According to MACE-MPA-0+D3(BJ) (machine-learned potential), HfPtS₂Se₂ (P3m1, #156) (+1% [1-100] uniaxial strain) has a cell volume per atom of 21.5 Å³ per atom. At the GGA-PBE level, TaVCN (Pmm2, #25) shows a cell volume per atom of 10.2 Å³ per atom.